[AM05] Ni2Cu2Al3 (R3m, rhombohedral) (remark: doubtful: it includes the strain energy of another functional's geometry): formation energy from the elements = -0.09 eV/atom
[PBEsol] Sr2CdPAs (Cmc21, orthorhombic): isotropic aggregate VS = 2.448 km s⁻¹, Debye temperature from elastic constants = 269.4 K